With PBEsol, we obtain for Mn<sub>2</sub>HgGa (space group P4/mmm) a calculated density of 10.76 g cm⁻³, a mean nearest-neighbour (NN) spacing of 2.730 Å, a lattice parameter a of 3.938 Å, a c lattice constant of 3.781 Å and an average of the 12 shortest interatomic distances from the Hg site of 2.748 Å. With PBEsol, we obtain for CaPt<sub>2</sub>AlGa (space group P4/nmm) a calculated density of 9.614 g cm⁻³, a mean nearest-neighbour (NN) spacing of 2.639 Å, a lattice parameter a of 4.068 Å, a c lattice constant of 11.00 Å and an average of the 5 shortest interatomic distances from the Ga site of 2.520 Å. With PBEsol, we obtain for Na<sub>3</sub>BrI<sub>2</sub> (space group P1) (Cm atomic arrangement with 56% mixed pairs) a calculated density of 2.755 g cm⁻³ and a mean nearest-neighbour (NN) spacing of 2.901 Å. Calculations on CsMg<sub>2</sub>Zn<sub>2</sub>Bi<sub>3</sub> (space group R-3m) with r²SCAN yield a calculated density of 6.048 g cm⁻³, a mean nearest-neighbour (NN) spacing of 2.945 Å, a lattice parameter a of 4.650 Å, a c lattice constant of 41.31 Å and an average of the 6 shortest interatomic distances from the Cs site of 3.897 Å. With r²SCAN, we obtain for Y<sub>4</sub>HfGe<sub>3</sub>O<sub>14</sub> (space group R-3m) a calculated density of 6.372 g cm⁻³, a mean nearest-neighbour (NN) spacing of 1.988 Å, a lattice parameter a of 7.097 Å, a c lattice constant of 17.49 Å and an average of the 6 shortest interatomic distances from the Ge site of 1.912 Å. With PBEsol, we obtain for Au<sub>6</sub>CdPb (space group Pmm2) a calculated density of 16.79 g cm⁻³, a mean nearest-neighbour (NN) spacing of 2.888 Å, a unit-cell parameter b of 5.991 Å, a c lattice constant of 5.202 Å and an average of the 12 shortest interatomic distances from the Pb site of 3.017 Å. With PBEsol, we obtain for monoclinic YHO<sub>2</sub> a calculated density of 4.683 g cm⁻³, a mean nearest-neighbour (NN) spacing of 1.613 Å, a lattice parameter a of 4.276 Å, a unit-cell parameter b of 3.609 Å, a c lattice constant of 5.923 Å and a conventional-cell β of 108.9 degrees. With PBEsol, we obtain for CaS2O7 (space group P-1) a calculated density of 2.131 g cm⁻³, a mean nearest-neighbour (NN) spacing of 1.555 Å, a lattice parameter a of 5.327 Å, a unit-cell parameter b of 7.388 Å, a c lattice constant of 9.045 Å and an average of the 6 shortest interatomic distances from the Ca site of 2.315 Å.